Relaxed structures from a DFT study of the reaction Hf-O + NH3 → Hf-NH2 + H-O of one molecule with one Hf-O bond in amorphous HfAl2O5

They can include metastable forms, forms that only their symmetry keeps from distorting, and reference structures, such as a clean host or a free molecule. Many lattices were held, and may come from another functional. Learned potentials proposed many of the starting structures, and made any amorphous part.

A cell of the film with the gas or its products, at a minimum along the reaction's path (28 Al, 3 H, 14 Hf, 1 N and 70 O atoms), relaxed in r2SCAN+rVV10:
116
Lattice="10.7325 -0.2375 -0.228 -0.2311 10.6139 0.0199 -0.227 0.023 10.953" pbc="T T T"
O 9.262 3.922 -0.142
O 9.596 -0.018 -0.034
Al 9.038 7.207 0.046
Hf 3.786 6.474 0.11
Hf 8.84 1.981 0.377
Al 5.557 3.308 0.427
O 4.559 4.73 0.465
O 5.591 9.731 0.515
O -0.2 8.646 0.744
Hf 0.384 5.29 0.758
O 1.965 6.414 0.829
Al 6.201 8.115 0.761
Al 4.65 0.189 1.247
O 0.19 2.461 1.163
O 7.189 3.212 1.227
O 7.89 8.115 1.24
O 4.827 1.953 1.329
O 9.462 6.002 1.422
O 2.838 9.966 1.442
Al 8.095 4.782 1.521
O 4.947 7.249 1.624
Hf 9.503 9.673 1.768
O 8.536 0.917 2.107
O 0.746 0.056 2.542
Al 1.049 1.791 2.532
O 6.959 5.807 2.537
O 1.026 4.568 2.617
O 8.99 3.693 2.773
O 2.73 1.723 2.976
O 4.909 0.155 3.107
Al 7.878 2.29 3.093
Al 7.918 7.22 3.15
Al 4.527 2.138 3.173
Al 5.3 6.495 3.268
O 9.201 8.453 3.359
O 4.157 3.94 3.453
Al 2.601 4.813 3.509
O 3.417 6.375 3.596
Hf 2.409 10.245 3.598
O 6.274 2.585 3.73
Al 10.56 3.729 3.652
O 6.326 8.093 3.656
O 0.063 2.212 3.92
O 1.328 8.63 4.078
Al 5.317 9.449 4.171
O 3.724 8.867 4.539
O 8.657 6.437 4.641
O 8.306 1.46 4.677
Al 2.596 7.449 4.777
Al 9.974 1.015 4.92
O 1.751 4.01 4.887
Al 5.339 3.96 4.905
Hf 10.408 7.814 4.944
O 5.576 5.772 4.974
O 1.051 6.446 4.955
O 4.54 2.084 5.153
O 10.227 9.975 5.214
O 2.197 0.651 5.34
O 9.98 4.121 5.287
H 8.083 8.628 5.279
O 5.9 10.158 5.708
Hf 6.594 1.628 5.871
O 6.929 3.71 5.91
Hf 2.747 2.655 6.029
Hf 8.413 5.111 6.165
Al 0.723 5.188 6.161
N 8.4 8.5 6.245
O 10.549 1.585 6.495
O 4.225 4.17 6.474
O 3.244 6.967 6.464
Al 4.821 6.087 6.631
H 8.478 9.458 6.59
O 10.292 6.192 6.749
H 7.598 7.988 6.663
O 0.945 8.569 6.857
Hf 1.009 0.054 7.053
O 5.951 7.529 7.199
Al 5.54 9.223 7.174
O 8.021 1.149 7.408
O 1.538 4.256 7.368
O 2.23 1.614 7.629
O 5.452 1.982 7.56
Al 9.41 2.238 7.667
O 8.938 3.894 7.909
O 8.052 6.184 7.949
O 4.019 9.189 7.981
O 9.903 9.739 8.072
Al 4.952 3.649 8.243
O 5.462 5.359 8.206
Hf 9.867 7.589 8.204
Hf 2.447 7.977 8.196
O 6.218 10.029 8.635
O 1.844 10.135 8.831
Al 2.203 4.464 8.943
Al 6.513 6.67 8.882
Al 5.952 1.351 9.134
O 3.396 3.174 9.077
O 2.845 6.105 9.116
Hf 8.297 10.347 9.14
Al 2.921 1.28 9.198
O 9.897 1.741 9.284
Al 8.597 4.947 9.347
O 0.813 7.999 9.437
O 8.299 8.286 9.486
O 5.851 3.086 9.717
Al 4.681 9.402 9.725
O 4.437 0.6 9.815
O 9.881 6.143 9.834
O 5.481 7.672 10.018
O 7.353 1.138 10.124
O 1.049 4.071 10.237
O 3.122 8.52 10.286
O 7.396 5.906 10.392
Al 0.572 2.389 10.48
O 1.764 1.151 10.566
Hf 1.343 9.518 10.795

A cell of the film with the gas or its products, at a minimum along the reaction's path (28 Al, 3 H, 14 Hf, 1 N and 70 O atoms), relaxed in r2SCAN+rVV10:
116
Lattice="10.7325 -0.2375 -0.228 -0.2311 10.6139 0.0199 -0.227 0.023 10.953" pbc="T T T"
O 9.246 3.916 -0.121
O 9.567 -0.036 -0.002
Hf 3.786 6.468 0.092
Al 9.048 7.223 0.064
Hf 8.837 1.969 0.392
Al 5.531 3.289 0.439
O 4.53 4.712 0.474
O 5.573 9.711 0.51
Hf 0.385 5.328 0.735
O 1.962 6.454 0.804
Al 6.2 8.1 0.76
O -0.198 8.654 0.767
O 0.189 2.448 1.173
O 7.166 3.204 1.242
Al 4.633 0.155 1.26
O 4.809 1.924 1.335
O 7.885 8.128 1.252
O 9.47 6.011 1.419
O 2.809 9.948 1.45
Al 8.072 4.812 1.452
O 4.931 7.242 1.614
Hf 9.482 9.669 1.803
O 8.522 0.933 2.137
Al 1.048 1.788 2.538
O 6.944 5.815 2.523
O 0.718 0.062 2.581
O 1.03 4.609 2.598
O 8.966 3.736 2.745
O 2.723 1.701 2.989
O 4.899 0.13 3.113
Al 7.845 2.344 3.071
Al 4.512 2.112 3.179
Al 7.886 7.212 3.201
Al 5.281 6.489 3.257
O 9.211 8.403 3.376
O 4.139 3.917 3.46
Al 2.598 4.812 3.502
Al 10.53 3.815 3.598
O 3.397 6.38 3.585
Hf 2.375 10.222 3.6
O 6.245 2.585 3.744
O 6.292 8.072 3.665
O 0.083 2.305 3.894
O 1.288 8.618 4.106
Al 5.301 9.431 4.192
O 8.647 6.355 4.639
O 3.696 8.867 4.565
O 8.311 1.577 4.692
Al 2.57 7.44 4.777
O 1.768 4.023 4.89
Al 5.333 3.954 4.899
O 1.019 6.394 4.934
Al 9.991 1.271 4.953
O 5.542 5.759 4.962
Hf 10.373 7.689 4.951
O 10.069 10.13 5.125
O 4.517 2.021 5.157
O 2.053 0.639 5.317
O 9.977 4.073 5.281
H 9.199 9.718 5.331
O 5.925 10.135 5.717
Hf 6.587 1.613 5.88
O 6.906 3.707 5.927
Hf 2.744 2.642 6.003
H 7.787 7.868 6.117
Al 0.73 5.133 6.164
Hf 8.412 5.065 6.198
N 8.646 8.353 6.372
O 4.221 4.137 6.469
O 3.199 6.931 6.455
Al 4.798 6.072 6.631
H 8.366 9.298 6.635
O -0.148 1.869 6.787
O 10.312 6.132 6.766
O 0.915 8.607 6.801
Hf 1.013 0.062 7.103
O 5.933 7.479 7.188
Al 5.569 9.175 7.178
O 8.031 1.128 7.401
O 1.55 4.202 7.368
O 2.3 1.577 7.604
O 5.466 1.974 7.568
Al 9.398 2.218 7.72
O 8.933 3.87 7.934
O 8.028 6.127 7.986
O 4.025 9.149 7.966
O 9.928 9.797 8.106
Al 4.94 3.627 8.25
O 5.422 5.337 8.22
Hf 9.784 7.587 8.167
Hf 2.416 7.972 8.178
O 6.218 10.007 8.64
O 1.857 10.132 8.81
Al 2.197 4.451 8.944
Al 6.489 6.643 8.872
Al 5.948 1.335 9.144
O 3.385 3.158 9.097
O 2.819 6.099 9.103
Al 2.932 1.281 9.204
Hf 8.291 10.327 9.155
O 9.883 1.736 9.33
Al 8.586 4.937 9.371
O 0.779 8.024 9.399
O 8.297 8.279 9.517
O 5.832 3.069 9.732
Al 4.67 9.383 9.713
O 4.436 0.582 9.807
O 9.867 6.141 9.84
O 5.471 7.651 10.017
O 7.357 1.137 10.118
O 1.042 4.069 10.24
O 3.106 8.511 10.268
O 7.379 5.881 10.438
Al 0.573 2.387 10.498
O 1.755 1.135 10.551
Hf 1.323 9.493 10.778

A cell of the film after the reaction (28 Al, 3 H, 14 Hf, 1 N and 70 O atoms), relaxed in r2SCAN+rVV10:
116
Lattice="10.7325 -0.2375 -0.228 -0.2311 10.6139 0.0199 -0.227 0.023 10.953" pbc="T T T"
O 9.267 3.929 -0.117
O 9.597 -0.03 -0.029
Hf 3.803 6.476 0.08
Al 9.065 7.228 0.05
Hf 8.852 1.972 0.37
Al 5.557 3.297 0.407
O 4.572 4.729 0.443
O 5.583 9.718 0.502
Hf 0.4 5.345 0.736
O 1.99 6.446 0.818
Al 6.211 8.108 0.753
O -0.168 8.67 0.766
Al 4.644 0.178 1.228
O 0.204 2.412 1.182
O 7.183 3.205 1.222
O 7.901 8.147 1.231
O 4.814 1.947 1.312
Al 8.089 4.816 1.445
O 9.48 6.026 1.416
O 2.808 9.977 1.44
O 4.939 7.255 1.606
Hf 9.466 9.665 1.764
O 8.525 0.934 2.114
O 6.956 5.825 2.504
Al 1.037 1.783 2.575
O 1.016 4.601 2.601
O 0.688 0.052 2.694
O 8.968 3.735 2.745
O 2.726 1.702 2.974
Al 7.834 2.35 3.04
O 4.921 0.145 3.093
Al 4.512 2.146 3.151
Al 5.286 6.506 3.246
Al 7.905 7.213 3.19
O 4.122 3.937 3.444
O 9.241 8.396 3.352
Al 2.584 4.833 3.502
Al 10.525 3.806 3.611
O 3.394 6.394 3.58
O 6.321 8.083 3.641
Hf 2.451 10.225 3.585
O 6.241 2.635 3.71
O 0.063 2.292 3.932
O 1.312 8.669 4.155
Al 5.34 9.443 4.171
H 0.013 10.325 4.432
O 3.741 8.857 4.531
O 8.64 6.362 4.636
O 8.263 1.556 4.665
Al 2.572 7.455 4.778
O 1.764 4.026 4.889
Al 5.337 3.968 4.875
O 5.549 5.77 4.944
O 1.018 6.413 4.93
Al 9.922 1.245 4.968
Hf 10.338 7.705 4.974
O 10.213 10.136 5.034
O 4.535 2.054 5.134
O 2.169 0.647 5.329
O 9.972 4.082 5.29
O 5.933 10.146 5.705
Hf 6.563 1.629 5.87
O 6.904 3.714 5.926
Hf 2.76 2.661 6.003
H 7.829 7.919 6.148
Hf 8.408 5.081 6.198
Al 0.727 5.153 6.162
H 8.548 9.383 6.264
O 3.212 6.945 6.446
N 8.696 8.388 6.405
O 4.227 4.156 6.457
O 10.535 1.591 6.559
Al 4.809 6.081 6.617
O 10.307 6.146 6.758
O 0.919 8.61 6.818
Hf 1.042 0.078 7.088
O 5.953 7.477 7.168
Al 5.6 9.175 7.162
O 7.999 1.175 7.418
O 1.546 4.225 7.369
O 2.256 1.631 7.615
O 5.422 1.964 7.555
Al 9.388 2.238 7.728
O 8.939 3.893 7.933
O 8.047 6.154 7.981
O 4.057 9.141 7.956
O 9.983 9.838 8.126
Al 4.951 3.636 8.238
O 5.435 5.345 8.207
Hf 9.803 7.622 8.154
Hf 2.435 7.983 8.167
O 6.233 10.012 8.627
O 1.913 10.142 8.774
Al 2.203 4.46 8.943
Al 6.501 6.649 8.858
Al 5.975 1.333 9.117
O 3.404 3.175 9.094
O 2.827 6.109 9.098
Hf 8.307 10.328 9.124
Al 2.953 1.296 9.185
O 9.884 1.77 9.337
Al 8.609 4.956 9.368
O 0.801 8.041 9.399
O 8.328 8.297 9.519
O 5.872 3.072 9.701
Al 4.69 9.39 9.699
O 4.455 0.594 9.804
O 9.891 6.154 9.839
O 5.491 7.659 10.007
O 7.362 1.115 10.124
O 1.059 4.072 10.253
O 3.126 8.524 10.264
O 7.398 5.894 10.426
O 1.765 1.135 10.522
Al 0.588 2.389 10.504
Hf 1.341 9.512 10.744

A cell of the film with the gas or its products, at a minimum along the reaction's path (28 Al, 3 H, 14 Hf, 1 N and 70 O atoms), relaxed in r2SCAN+rVV10:
116
Lattice="10.7325 -0.2375 -0.228 -0.2311 10.6139 0.0199 -0.227 0.023 10.953" pbc="T T T"
O 9.562 0.089 -0.022
O 9.394 4.056 -0.017
Al 9.049 7.258 0.064
Hf 3.55 6.849 0.202
Hf 9.012 2.058 0.362
Al 5.872 3.079 0.436
O 10.391 8.529 0.357
O 5.635 9.827 0.43
N 5.226 4.842 0.478
O 1.687 7.358 0.609
Al 6.24 8.209 0.713
H 4.205 4.768 0.806
Hf 0.655 5.59 0.784
Al 4.663 0.242 1.129
O 0.387 2.517 1.147
H 5.788 5.401 1.131
O 2.844 10.015 1.237
O 4.824 1.998 1.303
O 7.392 3.192 1.279
O 2.805 5.216 1.269
O 7.904 8.206 1.253
O 9.583 6.145 1.46
Al 8.316 4.851 1.582
O 4.981 7.328 1.592
Hf 9.504 9.738 1.737
O 8.719 1.004 2.124
O 0.787 0.121 2.382
O 7.05 5.912 2.504
Al 1.111 1.832 2.565
O 0.917 4.854 2.693
O 9.019 3.806 2.911
O 4.914 0.152 2.977
O 2.764 1.63 3.129
Al 8.025 2.317 3.119
Al 4.565 2.14 3.214
Al 2.735 4.95 3.178
Al 7.944 7.375 3.228
Hf 2.417 10.102 3.209
O 4.349 4.019 3.31
Al 5.347 6.628 3.306
O 9.184 8.671 3.428
O 3.527 6.497 3.644
O 6.309 8.19 3.64
O 6.375 2.428 3.704
O 1.363 8.548 3.732
O 0.199 2.382 3.933
Al -0.112 4.121 3.906
Al 5.311 9.55 4.151
O 3.69 9.029 4.533
O 8.501 1.519 4.713
O 8.744 6.612 4.689
O 1.996 4.148 4.805
Al 5.458 4.056 4.819
Al 2.632 7.558 4.821
Al 10.195 1.141 4.933
O 5.756 5.856 4.927
O 1.108 6.586 4.979
O 4.557 2.253 5.132
Hf -0.224 8.236 5.119
O 0.213 10.534 5.127
O 10.103 4.194 5.341
O 5.986 10.265 5.637
Hf 6.729 1.697 5.804
O 7.068 3.784 5.785
Al 0.787 5.36 6.147
Hf 2.923 3.077 6.215
Hf 8.518 5.23 6.157
O 3.457 6.958 6.431
O 4.48 4.363 6.455
O 1.518 8.733 6.451
Al 5.072 6.2 6.605
O 9.622 8.858 6.557
O -0.147 1.769 6.847
O 10.395 6.265 6.779
O 2.434 1.343 7.101
O 6.177 7.605 7.137
Al 5.779 9.284 7.1
Hf 0.618 10.483 7.191
O 1.651 4.448 7.328
O 8.104 1.204 7.454
O 5.63 2.118 7.472
Al 9.458 2.318 7.719
O 8.981 3.967 7.94
O 8.176 6.234 7.949
O 4.232 9.23 7.866
Hf 2.656 8.039 8.014
Al 5.139 3.758 8.156
O 5.642 5.469 8.245
Hf 9.807 7.634 8.18
O 3.416 3.194 8.611
O 6.325 10.143 8.589
O 10.286 9.812 8.742
O 2.023 10.1 8.65
Al 2.989 1.191 8.847
Al 2.298 4.575 8.923
Al 6.701 6.873 8.865
Al 6.065 1.385 9.017
O 0.944 7.937 9.089
Hf 8.366 10.435 9.144
O 3.04 6.124 9.256
O 9.943 1.903 9.357
Al 8.728 5.017 9.407
O 8.176 8.329 9.399
O 4.51 0.677 9.644
Al 4.778 9.483 9.618
O 5.829 3.101 9.676
O 9.958 6.246 9.883
O 5.553 7.772 9.983
O 7.407 1.278 10.126
O 3.195 8.653 10.145
O 1.861 1.282 10.222
O 1.119 4.22 10.168
Al 0.714 2.524 10.446
O 7.479 5.987 10.393
H 5.182 5.194 10.475
Hf 1.206 9.421 10.532

A cell of the film after the reaction (28 Al, 3 H, 14 Hf, 1 N and 70 O atoms), relaxed in r2SCAN+rVV10:
116
Lattice="10.7325 -0.2375 -0.228 -0.2311 10.6139 0.0199 -0.227 0.023 10.953" pbc="T T T"
O 9.414 4.04 -0.07
O 9.559 0.089 -0.031
Hf 3.695 6.698 0.132
Al 9.05 7.262 0.05
Hf 8.977 2.075 0.347
N 5.201 5.017 0.338
Al 5.753 3.249 0.425
O 10.441 8.494 0.38
O 5.653 9.853 0.427
O 1.782 7.163 0.612
Al 6.239 8.238 0.739
Hf 0.588 5.548 0.784
Al 4.657 0.313 1.041
H 3.282 4.225 1.038
O 0.382 2.551 1.155
O 7.332 3.25 1.214
O 7.919 8.218 1.238
O 2.851 10.033 1.186
O 4.768 2.078 1.289
O 2.841 5.032 1.345
H 5.52 5.353 1.252
O 9.552 6.118 1.44
Al 8.232 4.874 1.573
O 4.955 7.395 1.611
Hf 9.511 9.742 1.719
O 8.693 1.01 2.103
O 0.788 0.128 2.379
O 7.039 5.954 2.526
Al 1.102 1.836 2.564
O 0.914 4.897 2.736
O 4.909 0.183 2.928
O 8.975 3.797 2.863
O 2.755 1.637 3.13
Al 8.011 2.299 3.121
Al 4.564 2.142 3.22
Al 7.944 7.4 3.249
Hf 2.441 10.112 3.162
Al 2.718 4.945 3.324
Al 5.348 6.665 3.303
O 4.334 4.014 3.357
O 9.199 8.682 3.419
Al 10.555 3.89 3.638
O 3.524 6.507 3.638
O 6.322 8.227 3.641
O 6.369 2.416 3.695
O 1.381 8.572 3.732
O 0.192 2.402 3.927
Al 5.318 9.594 4.121
O 3.705 9.056 4.504
O 8.514 1.528 4.707
O 8.755 6.631 4.691
Al 5.455 4.069 4.836
Al 2.646 7.591 4.816
Al 10.209 1.151 4.939
O 2.016 4.159 4.868
O 5.758 5.875 4.921
O 1.135 6.603 4.986
O 4.563 2.239 5.149
Hf -0.207 8.25 5.116
O 0.21 10.537 5.141
O 10.093 4.209 5.304
O 5.981 10.287 5.625
Hf 6.742 1.706 5.814
O 7.074 3.792 5.765
Hf 8.525 5.241 6.147
Al 0.807 5.336 6.116
Hf 2.948 3.049 6.263
O 3.486 6.985 6.409
O 4.484 4.372 6.459
O 1.529 8.742 6.465
Al 5.095 6.219 6.598
O 9.631 8.854 6.555
O -0.107 1.785 6.844
O 10.414 6.251 6.768
O 2.469 1.294 7.119
O 6.193 7.636 7.135
Al 5.774 9.31 7.092
Hf 0.634 10.48 7.206
O 1.596 4.395 7.333
O 8.144 1.183 7.416
O 5.657 2.128 7.487
Al 9.477 2.316 7.705
O 8.981 3.962 7.915
O 8.201 6.246 7.937
O 4.233 9.244 7.874
Hf 2.678 8.018 8.015
Al 5.155 3.785 8.168
O 5.701 5.482 8.201
Hf 9.833 7.627 8.168
O 3.421 3.191 8.566
O 6.324 10.155 8.59
O 10.301 9.789 8.744
O 2.03 10.079 8.707
Al 6.727 6.896 8.845
Al 2.988 1.17 8.87
Al 2.295 4.564 8.894
Al 6.042 1.399 9.049
O 3.056 6.111 9.149
O 0.966 7.892 9.097
Hf 8.378 10.435 9.124
O 9.954 1.899 9.344
Al 8.735 5.014 9.377
O 8.196 8.324 9.395
Al 4.794 9.462 9.626
O 4.502 0.667 9.701
O 5.799 3.101 9.685
O 9.962 6.241 9.881
O 5.589 7.77 9.998
O 7.436 1.294 10.074
O 1.889 1.34 10.234
O 1.167 4.225 10.193
O 3.242 8.561 10.151
Al 0.704 2.531 10.447
O 7.497 5.981 10.371
Hf 1.258 9.325 10.553
H 5.751 5.363 10.689

A cell of the film after the gas was taken out (28 Al, 14 Hf and 70 O atoms), relaxed in r2SCAN+rVV10:
112
Lattice="10.7325 -0.2375 -0.228 -0.2311 10.6139 0.0199 -0.227 0.023 10.953" pbc="T T T"
O 8.854 0.039 -0.053
O 9.438 4 -0.079
Hf 3.705 6.508 0.077
Al 9.099 7.233 0.066
Al 5.927 2.998 0.32
O 10.409 8.605 0.345
Hf 8.846 2.126 0.387
O 5.615 9.758 0.435
O 1.814 7.226 0.549
Al 6.283 8.125 0.644
Hf 0.696 5.536 0.758
O 0.266 2.38 1.143
Al 4.704 0.214 1.168
O 2.905 5.076 1.202
O 7.939 8.182 1.235
O 2.863 10.005 1.204
O 4.889 1.964 1.304
O 7.318 3.38 1.357
O 9.646 6.101 1.438
O 5.1 7.084 1.443
Al 8.281 4.916 1.694
Hf 9.422 9.78 1.692
O 8.723 1.069 2.165
O 0.74 0.099 2.392
Al 1.068 1.812 2.583
O 0.983 4.715 2.632
O 7.136 5.973 2.62
O 9.062 3.801 2.928
O 4.867 0.143 2.997
O 2.75 1.637 3.121
Al 2.799 4.895 3.079
Al 4.604 2.127 3.194
Al 8.056 2.335 3.223
Al 5.391 6.586 3.205
Hf 2.402 10.108 3.177
Al 7.925 7.462 3.3
O 4.383 3.977 3.351
O 9.178 8.755 3.409
O 3.542 6.475 3.536
O 6.26 8.236 3.578
O 6.388 2.235 3.71
O 1.351 8.561 3.726
Al -0.05 4.088 3.909
O 0.192 2.338 3.994
Al 5.286 9.573 4.184
O 3.662 9.029 4.511
Al 2.657 7.52 4.724
O 8.495 1.563 4.845
O 1.968 4.166 4.82
O 8.751 6.722 4.751
Al 5.367 4.149 4.897
O 5.73 5.913 4.881
O 1.111 6.604 4.936
Al 10.183 1.115 5.014
Hf -0.203 8.284 5.141
O 4.605 2.283 5.217
O 0.213 10.519 5.187
O 10.098 4.213 5.31
O 7.057 3.845 5.666
O 5.961 10.329 5.67
Hf 6.651 1.809 5.827
Hf 8.538 5.245 6.132
Al 0.826 5.341 6.081
Hf 2.915 3.088 6.258
O 3.493 7.003 6.349
O 4.39 4.46 6.457
Al 5.122 6.275 6.547
O 1.49 8.715 6.502
O 10.494 1.431 6.743
O 10.443 6.262 6.723
O 9.61 8.908 6.652
O 6.302 7.645 7.043
O 2.451 1.28 7.057
Al 5.848 9.287 7.099
Hf 0.693 10.456 7.249
O 1.541 4.368 7.316
O 7.95 1.228 7.646
O 5.753 2.464 7.669
Al 9.383 2.286 7.794
O 8.988 3.946 7.94
O 8.27 6.217 7.935
O 4.307 9.193 7.854
Hf 2.728 7.988 7.987
O 5.782 5.54 8.078
Hf 9.91 7.554 8.162
Al 5.012 3.986 8.406
O 3.342 3.131 8.492
O 6.418 10.094 8.642
O 2.122 10.049 8.705
Al 3.024 1.19 8.832
Al 6.215 1.251 8.835
Al 6.789 6.867 8.824
Al 2.221 4.483 8.896
Hf 8.536 10.282 9.044
O 3.057 6.009 9.074
O 1.036 7.827 9.068
O -0.297 9.978 9.081
O 9.816 1.753 9.43
Al 8.764 5.011 9.411
O 8.274 8.271 9.351
O 4.604 0.689 9.503
Al 4.791 9.436 9.621
O 10.02 6.226 9.889
O 5.653 7.774 9.897
O 3.291 8.472 10.134
O 1.866 1.35 10.151
O 6.872 2.027 10.247
O 1.053 4.16 10.154
O 5.018 4.155 10.196
O 7.546 6.007 10.372
Al 0.633 2.467 10.463
Hf 1.337 9.234 10.558

A cell of the film with the gas or its products, at a minimum along the reaction's path (28 Al, 3 H, 14 Hf, 1 N and 70 O atoms), relaxed in r2SCAN+rVV10:
116
Lattice="10.7325 -0.2375 -0.228 -0.2311 10.6139 0.0199 -0.227 0.023 10.953" pbc="T T T"
O 9.556 0.109 -0.091
Hf 3.981 6.374 0.002
Al 9.069 7.246 0.005
O 5.195 4.953 0.203
Hf 8.911 2.077 0.266
Al 5.736 3.346 0.336
O 10.461 8.586 0.289
O 5.622 9.817 0.382
Hf 0.546 5.284 0.702
Al 6.238 8.209 0.694
Al 4.672 0.337 0.97
O 0.355 2.528 1.038
O 7.323 3.294 1.141
O 2.687 5.274 1.071
O 2.817 10.128 1.135
O 4.811 2.094 1.208
O 7.93 8.24 1.16
H 0.678 7.987 1.321
O 9.52 6.062 1.377
O 4.94 7.361 1.536
Al 8.136 4.923 1.565
N 1.233 7.175 1.656
Hf 9.465 9.79 1.67
H 2.219 7.404 1.769
O 8.647 1.034 2.042
O 0.757 0.168 2.348
Al 1.062 1.896 2.504
O 7.023 5.991 2.521
O 0.921 4.623 2.609
H 0.923 7.067 2.626
O 8.946 3.823 2.831
O 4.896 0.219 2.883
O 2.722 1.696 3.074
Al 4.55 2.19 3.1
Al 7.971 2.337 3.057
Al 2.717 4.938 3.068
Hf 2.437 10.196 3.126
O 4.296 4.04 3.241
Al 5.313 6.635 3.189
Al 7.9 7.419 3.258
O 9.189 8.67 3.349
O 3.455 6.52 3.532
O 6.336 2.542 3.631
Al 10.533 3.859 3.615
O 6.282 8.24 3.571
O 1.365 8.701 3.803
O 0.124 2.367 3.89
Al 5.293 9.601 4.071
O 3.682 9.066 4.44
O 8.418 1.51 4.634
Al 5.449 4.075 4.727
O 1.974 4.214 4.747
O 8.699 6.678 4.711
O 5.686 5.876 4.834
O 1.04 6.629 4.828
Al 2.615 7.594 4.752
Al 10.105 1.134 4.885
O 4.54 2.242 5.044
Hf -0.275 8.285 5.126
O 0.097 10.525 5.114
O 10.066 4.241 5.259
O 5.935 10.275 5.595
Hf 6.655 1.711 5.758
O 7.037 3.806 5.753
Al 0.803 5.373 6.016
Hf 2.908 3.087 6.098
Hf 8.499 5.246 6.127
O 3.406 6.972 6.344
O 4.451 4.357 6.383
O 10.535 1.56 6.546
Al 5.037 6.207 6.523
O 1.414 8.716 6.493
O 9.535 8.878 6.561
O 2.401 1.352 6.995
O -0.284 6.525 6.959
O 6.175 7.588 7.065
Al 5.753 9.264 7.057
Hf 0.602 10.53 7.128
O 1.594 4.392 7.208
O 8.036 1.222 7.364
O 5.536 2.064 7.425
Al 9.391 2.327 7.626
O 8.972 3.983 7.858
O 8.215 6.264 7.911
O 4.223 9.13 7.866
Hf 2.612 7.988 8.018
Al 5.122 3.754 8.112
O 5.656 5.456 8.127
Hf 9.856 7.651 8.15
O 3.388 3.158 8.524
O 2.091 10.116 8.538
O 6.296 10.123 8.539
Al 3.019 1.24 8.726
Al 2.246 4.519 8.789
Al 6.689 6.816 8.814
O -0.401 10.113 8.907
Al 6.013 1.356 8.987
O 2.953 6.086 9.051
Hf 8.352 10.435 9.061
O 9.862 1.849 9.245
O 0.946 7.988 9.211
Al 8.752 5.034 9.325
O 8.248 8.349 9.363
O 5.815 3.063 9.602
Al 4.724 9.403 9.614
O 4.458 0.642 9.652
O 10.025 6.218 9.856
O 5.571 7.729 9.949
O 1.082 4.117 10.011
O 7.377 1.217 10.053
O 1.812 1.25 10.077
O 3.147 8.522 10.168
Al 0.627 2.458 10.319
O 7.533 5.992 10.317
Hf 1.281 9.661 10.367
O 9.218 4.006 10.753

A cell of the film with the gas or its products, at a minimum along the reaction's path (28 Al, 3 H, 14 Hf, 1 N and 70 O atoms), relaxed in r2SCAN+rVV10:
116
Lattice="10.7325 -0.2375 -0.228 -0.2311 10.6139 0.0199 -0.227 0.023 10.953" pbc="T T T"
O 9.544 0.052 -0.093
Al 9.127 7.255 -0.012
Hf 8.894 2.02 0.299
O 4.689 4.796 0.31
O 10.508 8.503 0.336
Al 5.623 3.366 0.383
O 5.676 9.822 0.364
Hf 0.435 5.234 0.648
O 2.147 6.149 0.567
Al 6.269 8.211 0.706
Al 4.715 0.35 0.944
O 2.861 10.258 1.019
O 0.357 2.47 1.084
O 7.247 3.28 1.125
H 1.738 7.831 1.183
O 7.964 8.188 1.165
O 4.793 2.077 1.253
Al 8.134 4.91 1.359
O 9.593 6.052 1.362
O 4.968 7.341 1.526
Hf 9.493 9.729 1.669
O 8.593 0.982 2.056
N 1.79 8.103 2.161
O 0.782 0.043 2.407
Al 1.105 1.759 2.526
O 7.051 5.914 2.454
H 2.433 7.371 2.519
H 0.863 7.877 2.522
O 9.036 3.755 2.626
O 1.094 4.646 2.566
O 4.955 0.179 2.869
Al 7.939 2.368 3.01
O 2.749 1.553 3.11
Al 4.529 2.111 3.141
Al 8.005 7.314 3.15
Hf 2.527 10.005 3.071
Al 5.365 6.648 3.174
O 4.219 3.952 3.316
O 9.367 8.493 3.267
Al 2.689 4.842 3.415
O 3.447 6.416 3.538
O 6.441 8.213 3.487
O 6.311 2.548 3.639
Al -0.165 4.068 3.74
O 0.17 2.332 3.881
Al 5.431 9.553 3.994
O 3.89 8.812 4.199
O 1.533 8.993 4.486
O 8.413 1.628 4.623
Al 5.442 4.059 4.743
O 8.668 6.609 4.678
O 5.654 5.878 4.821
Al 2.67 7.565 4.792
Al 10.071 1.222 4.933
O 1.911 4.152 4.863
O 1.066 6.648 4.865
Hf 10.362 8.04 5.033
O 4.547 2.213 5.113
O 10.039 4.231 5.146
O -0.242 10.481 5.315
O 5.944 10.259 5.556
O 7.011 3.81 5.75
Hf 6.661 1.707 5.753
Al 0.764 5.33 6.007
Hf 8.488 5.232 6.117
Hf 2.922 3.057 6.214
O 4.438 4.384 6.398
O 3.396 7.046 6.367
Al 5.021 6.224 6.541
O 9.176 8.673 6.607
O 10.377 6.163 6.738
O -0.133 1.92 6.797
O 0.989 8.602 6.915
O 2.44 1.291 7.022
Al 5.749 9.264 7.028
O 6.156 7.587 7.073
Hf 0.575 10.605 7.19
O 8.09 1.151 7.326
O 1.567 4.398 7.251
O 5.61 2.119 7.454
Al 9.386 2.305 7.66
O 4.207 9.169 7.835
O 8.907 3.936 7.854
O 8.19 6.225 7.94
Al 5.134 3.785 8.135
Hf 9.927 7.614 8.125
Hf 2.58 8.02 8.09
O 5.66 5.473 8.155
O 3.383 3.152 8.489
O 6.29 10.109 8.528
O 2.077 10.105 8.587
O 10.305 9.861 8.656
Al 3.02 1.204 8.769
Al 2.252 4.54 8.823
Al 6.712 6.85 8.801
O 3.023 6.101 8.938
Al 6.011 1.406 9.017
Hf 8.334 10.377 9.044
O 9.855 1.828 9.275
Al 8.679 5.002 9.293
O 0.974 7.954 9.383
O 8.258 8.289 9.395
Al 4.769 9.429 9.584
O 4.485 0.662 9.659
O 5.775 3.108 9.655
O 9.978 6.157 9.814
O 7.394 1.217 10.021
O 5.59 7.723 9.952
O 1.793 1.254 10.062
O 1.112 4.071 10.059
O 3.215 8.559 10.15
Al 0.613 2.428 10.349
O 7.507 5.919 10.421
Hf 1.27 9.647 10.444
O 9.135 3.96 10.728
Hf 3.722 6.544 10.858
